dimerized Si0.5Ge0.5(100) (2×1) precovered with one H per dimer atom and loaded with an additional 2.4 HCl per nm², recoil ejection of GeH2 from the surface, 1.22 nm² cell, 0 K, one simulation of a 5.174 eV kick along the outward normal to the whole GeH2 unit, which is anchored by 2 Ge-Ge bonds and whose Ge sits 3.11 Å below the top atom by r2SCAN molecular dynamics → kinetic energy of the GeH2 along the normal (at 16.19 fs) 4.19 eV, kinetic energy of the GeH2 along the normal (at 31.59 fs) 2.75 eV, kinetic energy of the GeH2 along the normal (at 53.59 fs) 1.25 eV, kinetic energy of the GeH2 along the normal (at 91.53 fs) 0.37 eV, kinetic energy of the GeH2 along the normal (at 146.98 fs) 0.38 eV, kinetic energy of the GeH2 along the normal (at 196.54 fs) 0.36 eV